Calculated properties

At the r2SCAN level, Sn3PtSr3 [C2/m, monoclinic] shows a zz component of the Pt electric-field-gradient tensor in its principal axis system of 15.9 ×10²¹ V/m² and an asymmetry parameter of the electric field gradient at Pt of 0.18.
At the r2SCAN level, BaIrAl9 [P63/mmc] shows a zz component of the Ir electric-field-gradient tensor in its principal axis system of -4.61 ×10²¹ V/m² and an asymmetry parameter of the electric field gradient at Ir of 0.00.
At the r2SCAN level, Nb5Ir4Au [P4/mmm] shows a zz component of the Au electric-field-gradient tensor in its principal axis system of -20.0 ×10²¹ V/m², an asymmetry parameter of the electric field gradient at Au of 0.00, a magnitude of the Au quadrupole coupling constant of 264 MHz and a frequency of the uppermost Au NQR line of 132 MHz.
According to r2SCAN, SnIr2Y5 [I4/mcm, tetragonal] has a zz component of the Ir electric-field-gradient tensor in its principal axis system of -13.4 ×10²¹ V/m², an asymmetry parameter of the electric field gradient at Ir of 0.37, a magnitude of the Ir quadrupole coupling constant of 264 MHz, a frequency of the uppermost Ir NQR line of 135 MHz, a zz component of the Sn electric-field-gradient tensor in its principal axis system of -2.99 ×10²¹ V/m² and an asymmetry parameter of the electric field gradient at Sn of 0.00.